{"compound": "Cu2AuIn4", "space_group": "C2/m", "method": "DFT (PBEsol)", "bulk modulus B0 [GPa]": 81}
{"compound": "Nb3W6Mo2", "space_group": "C2/m", "method": "DFT (PBEsol)", "remark": "without LO-TO splitting", "highest optical phonon frequency at Γ [cm⁻¹]": 260}